Calculated properties

Q: What does RPBE-D3(0) on r2SCAN+rVV10 geometries give for one Se atom on free-standing graphene bearing a 21.8° tilt boundary built from pentagons and heptagons (remark: r2SCAN+rVV10 missed the one such barrier measured; bonds of the sheet break open; the atom probably desorbs more easily than it passes; partly strain, at r2SCAN+rVV10's lattice constant)?
A: The barrier height for translocation through the sheet starting from where it lands is 6.32 eV.

Q: What does r2SCAN+rVV10 give for isolated Y atom on defective free-standing ML 1H-MoTe$_{2}$ (one V_Te, upper Te sublayer) (remark: not checked against measurements; from below, a trap on the path costs more to leave; the highest hop lies on one face, not in the crossing)?
A: The top-to-bottom penetration barrier (E$_{b}$) from the as-landed adsorbed state is 3.88 eV and the through-sheet diffusion barrier from below, starting at the landing site is 0.52 eV.

Q: What does r2SCAN+rVV10 give for one Cl atom on free-standing monolayer 1H-WS2 with one S vacancy in the upper face (remark: r2SCAN+rVV10 missed the one such barrier measured; bonds of the sheet break open; the atom probably desorbs more easily than it passes)?
A: The activation energy for crossing the sheet downward from its landing site is 7.91 eV and the E$_{b}$ (from below, from the landing site) is 5.93 eV.

Q: What does HSE06+rVV10 on r2SCAN+rVV10 geometries give for Ca adatom on free-standing O-doped 1H-MoTe$_{2}$ monolayer (one upper-face Te replaced by O) (remark: not checked against measurements)?
A: The top-to-bottom penetration barrier (E$_{b}$) from the as-landed adsorbed state is 3.36 eV and the through-sheet diffusion barrier from below, starting at the landing site is 1.66 eV.

Task: estimate the rev-vdW-DF2 on r2SCAN+rVV10 geometries result for free-standing defect-free graphene with one In adatom, at 2% biaxial tensile strain (remark: not checked against measurements).
Answer: cross-layer diffusion barrier starting at the landing site 11.36 eV

Task: estimate the HSE06+rVV10 on r2SCAN+rVV10 geometries result for one Sr atom on a free-standing 1H-MoSe$_{2}$ monolayer with a top-bottom Se vacancy pair at the closest possible separation (remark: not checked against measurements; assumes that the spin changes freely).
Answer: cross-layer diffusion barrier starting at the landing site 2.87 eV

Q: What does HSE06+rVV10 on r2SCAN+rVV10 geometries give for one Y atom on free-standing graphene with a six-atom hole (one ring) whose 6 rim atoms each carry one F (remark: not checked against measurements; a trap on the path costs more to leave; leaving the opening costs more)?
A: The cross-layer diffusion barrier starting at the landing site is 0.47 eV.

Task: estimate the RPBE on r2SCAN+rVV10 geometries result for Y adatom on a free-standing 1T-PtSe$_{2}$ monolayer with a nearest-neighbour Se divacancy across the layer, one vacancy in the top and one in the bottom face (remark: not checked against measurements; a trap on the path costs more to leave; leaving the opening costs more).
Answer: cross-layer diffusion barrier starting at the landing site 0.68 eV

Task: estimate the rev-vdW-DF2 on r2SCAN+rVV10 geometries result for one Ga atom on free-standing monolayer 1H-MoTe2 with O in place of one Te of the upper face (remark: not checked against measurements).
Answer: top-to-bottom penetration barrier (E$_{b}$) from the as-landed adsorbed state 2.73 eV and through-sheet diffusion barrier from below, starting at the landing site 2.14 eV

Task: estimate the r2SCAN+rVV10 result for a single H atom on free-standing monolayer 1H-MoS$_{2}$ with O substituting one S in the top layer (remark: r2SCAN+rVV10 missed the one such barrier measured; the atom probably desorbs more easily than it passes).
Answer: activation energy for crossing the sheet downward from its landing site 1.55 eV and E$_{b}$ (from below, from the landing site) 1.01 eV

Task: estimate the rev-vdW-DF2 on r2SCAN+rVV10 geometries result for one Cl atom on free-standing graphene with a divacancy whose 4 rim atoms each carry one H (remark: r2SCAN+rVV10 missed the one such barrier measured; the atom probably desorbs more easily than it passes; partly strain, at r2SCAN+rVV10's lattice constant).
Answer: barrier height for translocation through the sheet starting from where it lands 3.61 eV

Task: estimate the RPBE on r2SCAN+rVV10 geometries result for lone Ca adatom on a suspended h-BN sheet, one layer thick, with a tetravacancy of one N and its three neighbours, its 6 edge atoms each saturated with one H (remark: not checked against measurements).
Answer: cross-layer diffusion barrier starting at the landing site 1.55 eV